First-principles data

The (110) surface of Ag8In3 (C2/m) (11.2 Å film) was studied in DFT (LDA), where its density of states within about 0.2 eV of the Fermi level equals 0.309 states/eV per atom. The (101̄0) surface plane of Ni₃Pt (#166) (4.5 Å thick film) was studied in PBEsol+DMFT, where its largest lasting moment of a d shell in the paramagnet equals 0.823 μB, its largest instantaneous moment of a d shell equals 1.060 μB and its mass enhancement of the quasiparticles equals 3.657. Within DFT (r2SCAN), the (100) surface of BaZnIn3 (I4mm) (4.7 Å film) is found to have a surface energy of 0.7 J/m². NbTa₄Hf₃C₈ (#8) was studied in BEEF-vdW, where its density of states within about 0.4 eV of the Fermi level equals 0.286 states/eV per atom. Ir substituting for Co (next to 2 Ag, 8 Co and 2 Cu) in Co6AgCu (C2/m) (1 in 24) was studied in DFT-PBEsol, where its substitution energy equals 0.1 eV. Within HSE06+D3, LaOAt (#129) is found to have a calculated smallest direct gap of 4.306 eV. Within DFT (r2SCAN), Ti2MoIr3Si3 (Amm2) is found to have a density of 10.95 g/cm³, a mean distance to the nearest neighbour of 2.470 Å, a lattice constant a of 3.794 Å, a lattice constant b of 10.68 Å, a lattice constant c of 6.382 Å and a mean distance from Ir to its 12 nearest neighbours of 2.728 Å. Within hybrid DFT (HSE06), substitutional Br on the F site (Br(F)) in ReCsF₆ (#148) (1 out of 18) (remark: doubtful) is found to have a calculated widest gap near the Fermi level of 1.711 eV. The (010) surface plane of AgAu₅Sc₆ (#65) (21.5 Å thick film) was studied in SevenNet-0 (machine-learned potential), where its surface energy equals 0.8 J/m². A neutral Au vacancy (V(Au)) in InZn₃Au₄ (#123) (32-atom supercell, referenced to the pure elements) was studied in r2SCAN+SOC (remark: doubtful: it includes the strain energy of another functional's geometry), where its formation energy equals 0.2 eV. Within DFT-PBEsol, InAuSb (#156) is found to have a volume of 24 Å³ per atom. Within DFT (r2SCAN), a neutral W vacancy (site 2 of 3) in Ti2W3C2N3 (P3m1) (40-atom cell, from the pure elements) (remark: doubtful: the cell isn't fully relaxed) is found to have a formation energy of 3.7 eV. The (010) surface of Sc3Hf2NbN6 (C2/m) (9.4 Å film) was studied in DFT (r2SCAN), where its mean distance to the nearest neighbour equals 2.140 Å, its distance between the film's outermost nuclei equals 7.732 Å and its shortest distance between two atoms equals 2.059 Å. Neutral Rh on the Mo site (Rh(Mo)) in Rh₇Mo (#225) (periodic cell with 32 atoms) was studied in DFT (r2SCAN), where its density of states within about 0.4 eV of the Fermi level equals 1.172 states/eV per atom. A neutral C interstitial (Cᵢ) in Al₈Cu₄Zr (#71) (26-atom supercell, referenced to the pure elements) was studied in hybrid DFT (HSE06) (remark: doubtful: it includes the strain energy of another functional's geometry), where its formation energy equals 0.9 eV. The (11-20) surface of RuNiCu2 (R3m) (5.1 Å film) was studied in HSE03 (remark: doubtful: the cells may be in different spin or electronic states, so their differences needn't come from the stated change), where its work function equals 4.3 eV. Ir₆MoTa₅ (#6) was studied in DFT-PBEsol, where its volume equals 15 Å³ per atom. Within SOGGA11, LuSb5TeO12 (P1) (remark: doubtful) is found to have a hole mass (harmonic mean over directions) of 4.039 m_e. The neutral W self-interstitial (Wᵢ) in W₃NbS₆Se₂ (#187) (periodic cell with 36 atoms) was studied in r2SCAN+rVV10, where its largest shift of a host atom equals 1.401 Å. Within DFT (r2SCAN), the (010) surface of Ta5Sn (Cmmm) (20.5 Å film) is found to have a density of states within about 0.2 eV of the Fermi level of 0.769 states/eV per atom. Within DD-r2SCANH, substitutional O on the S site (O(S)) in SnAu₂BaS₄ (#23) (1 out of 16) is found to have a calculated widest gap near the Fermi level of 2.214 eV and a calculated gap between filled and empty levels of 2.214 eV. The (100) surface plane of Al₂Ni₂Y (#139) (3.9 Å thick film) was studied in PBEsol+DMFT, where its calculated band gap equals 0.0 eV. Within DFT (r2SCAN), the (101̄0) surface plane of HfSc₂Mg (#166) (5.5 Å thick film) is found to have a calculated band gap of 0.0 eV. Within DFT-PBEsol, La₅NO₂S₄ (#12) is found to have a volume of 21 Å³ per atom. In₃S₄ (#65) was studied in r2SCAN-L, where its density of states within about 0.4 eV of the Fermi level equals 0.142 states/eV per atom. Within OFR2, a neutral vanadium vacancy (Vac(V)) (site 5 of 6) in MoWV₁₄ (#65) (periodic cell with 32 atoms) is found to have a density of states within about 0.4 eV of the Fermi level of 1.453 states/eV per atom. Within hybrid DFT (HSE06), substitutional Sb on the Zn site (Sb(Zn)) (next to 4 Te) in Zn₂Hg₂STe₃ (#8) (1 out of 8) is found to have a calculated gap between filled and empty levels of 0.000 eV. Within DFT-PBEsol, TaWCr2 (P4/mmm) is found to have a density of states within about 0.4 eV of the Fermi level of 0.609 states/eV per atom. Substitutional As on the Ge site (As(Ge)) in Al₃PdMg₃Ge₂ (#189) (As doping level: 16.7%) was studied in DFT (r2SCAN), where its density of states within about 0.4 eV of the Fermi level equals 0.163 states/eV per atom. Substitutional Zn on the In site (Zn(In)) (site 1 of 2) in PbIn₂Br₆ (#146) (1 out of 8) was studied in PET-OMat-S (machine-learned potential), where its substitution energy equals 0.7 eV. The (001) surface plane of HgRbSbSe₃ (#14) (12.6 Å thick film) was studied in hybrid DFT (HSE06), where its surface energy equals 0.2 J/m². A neutral vanadium vacancy (Vac(V)) in V₂TiSb (#131) (32-atom supercell, referenced to the pure elements) was studied in hybrid DFT (HSE06) (remark: doubtful: it includes the strain energy of another functional's geometry), where its formation energy equals 2.0 eV.